## BaZnSbTe4 in Cccm
a learned potential, on a structure that the potential relaxed and DFT didn't results
volume by a learned potential, on a structure that it relaxed and DFT didn't: 36.22 Å³ per atom
formation energy by a learned potential, on a structure that it relaxed and DFT didn't: -0.738 eV per atom
energy above rivals by a learned potential, on a structure that it relaxed and DFT didn't: 86 meV per atom

## monoclinic Mn2Te2Se in C2/c
r²SCAN+rVV10 results
density: 5.60 g/cm³
energy above competing phases: 121 meV/atom
cohesive energy: 3.42 eV/atom

## orthorhombic RhOSe in Iba2
r²SCAN+rVV10 results
remark: the magnetic order is undecided
largest atomic moment: 0.36 μB
magnetisation: 0.07 T
size of the spin polarisation at Fermi level: 4 %
lead of parallel spins over the best other order: 0.0 meV per magnetic atom

## orthorhombic Cu3Ga2Sb3 in Imm2
r²SCAN+rVV10 results
volume: 21.4 Å³ per atom

## SrY2Te4 in C2/m
r²SCAN results
volume: 37.4 Å³ per atom

## Sr2CrOsO6 in P4/nnc
r²SCAN+U results
density: 7.15 g/cm³
energy above competing phases: 7 meV/atom

## K3Fe2GaO6 in P21
r²SCAN results
volume: 15.7 Å³ per atom

## monoclinic Rb4PtC2I2 in C2/m
r²SCAN+rVV10 results
density: 3.97 g/cm³
energy above competing phases: 88 meV/atom
cohesive energy: 3.83 eV/atom

## monoclinic Y4O5 in C2/m
r²SCAN results
density: 5.07 g/cm³
energy above competing phases: 68 meV/atom
cohesive energy: 6.93 eV/atom

## trigonal Ni2GeTe5 in P-3m1
r²SCAN+rVV10 results
formation energy: -0.19 eV per atom

## hexagonal ScIr3B2 in P6/mmm
r²SCAN results
volume: 12.8 Å³ per atom

## MoRh8 in P-6m2
r²SCAN results
formation energy: -0.11 eV per atom

## MnPdZn in Pnma
r²SCAN results
formation energy: -0.41 eV per atom

## monoclinic Cs2MnI4 in P21/m
r²SCAN+U+rVV10 results
largest atomic moment: 4.49 μB
magnetisation: 0.00 T
lead of parallel spins over the best other order: -1 meV per magnetic atom

## rhombohedral Cr2OsC in R-3m, NM calculation
r²SCAN results
formation energy: 0.09 eV per atom

## monoclinic NaMnMoO4F in C2/c
r²SCAN results
volume: 14.0 Å³ per atom